DFT results

Formula & Case & Method & Maximum attractive force on the departing Cl atom [eV/Å] & Height gained by the chlorine atom at the force maximum [Å] & Ejection angle from the surface normal as the Cl clears the surface [degrees] & E$_{∥}$ of Cl as it clears the surface [eV] & Lattice kinetic energy as the departing Cl atom clears the slab [eV] & Maximum atomic displacement in the slab as the Cl atom clears the surface [Å] \\
\hline
initially bare TiN(111), ending in Ti, then modified (N replaced by 3 Cl: 1.1 per nm²) & recoil ejection of Cl from the surface, kick along the outward normal to the Cl atom, which has 3 Cl-Ti bonds to the surface and is outermost, 0.93 nm² cell at 0 K, one trajectory after a recoil of 5.44 eV & r2SCAN molecular dynamics & 2.37 & 0.78 & 5 & 0.01 & 0.09 & 0.13 \\